DFT results

crystal, symmetry, theory, remark, LaNi5–LaCo5 mixing energy (P6/mmm endmembers as reference) [meV atom⁻¹]
Co4 La1 Ni1, "Cmmm, no. 65", MACE-MPA-0 (machine-learned potential), doubtful: the cell and its end members may not have kept one structure, 6.415
LaCo3Ni2, Cmmm, PBEsol, doubtful: the cell and its end members may not have kept one structure, 22.28